DFT results

Compound  Space group  System  Method  Result
Mg5NiRh5P  No. 12  close dopant pair  HSE06  density of states within about 0.4 eV of the Fermi level 0.224 states/eV per atom
Ba2NiP  R3m  (11-20) surface, 4.1 Å film  r2SCAN  density of states within about 0.2 eV of the Fermi level 0.653 states/eV per atom